formula	method	interlayer distance at the interface [Å]
Mo (110)/MgTiO3 (0001) (ilmenite type) interface	r²SCAN+rVV10	1.90
Pt3Sn (111)/Ta2O5 (100) (B-type pentoxide type) interface	r²SCAN+rVV10	2.15
Cr (110)/HfO2 (001) (tetragonal zirconia structure) interface	r²SCAN+rVV10	1.62
CoAl (110)/Al2O3 (11−20) (corundum structure) interface	r²SCAN+rVV10	1.71
Sc (0001)/KBr (001) (rock salt type) interface	r²SCAN+rVV10	2.39
Ir(001) on HfO2(110) (polar orthorhombic hafnia structure)	r²SCAN+rVV10	2.07
Pd (001)/KBr (001) (rock salt type) interface	r²SCAN+rVV10	2.57
La (001)/YF3 (111) (β-YF3 type) interface	r²SCAN+rVV10	1.88